First-principles data

Task: estimate the PBEsol result for atomic H_ads on the (111) face of Cu (Fm-3m, cubic) (unreconstructed, with the B step (close-packed, with a triangular microfacet), on the vicinal (332) surface with terraces 11.7 Å wide, one H per 7.6 Å of step) (remark: not checked against measurements; sensitive to the k-mesh).
Answer: step binding energy (most stable step site vs. most stable terrace site, positive if the step is favored) 0.08 eV, step energy change Δβ per unit length (H moved from terrace to step) -11 meV/Å, log10 of the step-to-terrace site occupancy ratio (most stable site of each, dilute Boltzmann estimate at 25 °C) 1.4, log10 of the step-to-terrace site occupancy ratio (most stable site of each, dilute Boltzmann estimate at 200 °C) 0.9 and log10 of the step-to-terrace site occupancy ratio (most stable site of each, dilute Boltzmann estimate at 400 °C) 0.6

Q: What does PBEsol give for the Co impurity on the (110) surface of Mo (Im-3m, cubic) (unreconstructed, with the step along [1-11], on the vicinal (5 4 -1) surface with terraces 11.5 Å wide, one Co per 8.1 Å of step) (remark: not checked against measurements)?
A: The step binding energy (most stable step site vs. most stable terrace site, positive if the step is favored) is 0.31 eV, the step energy change Δβ per unit length (Co moved from terrace to step) is -38 meV/Å, the log10 of the step-to-terrace site occupancy ratio (most stable site of each, dilute Boltzmann estimate at 25 °C) is 5.3, the log10 of the step-to-terrace site occupancy ratio (most stable site of each, dilute Boltzmann estimate at 200 °C) is 3.3 and the log10 of the step-to-terrace site occupancy ratio (most stable site of each, dilute Boltzmann estimate at 400 °C) is 2.3.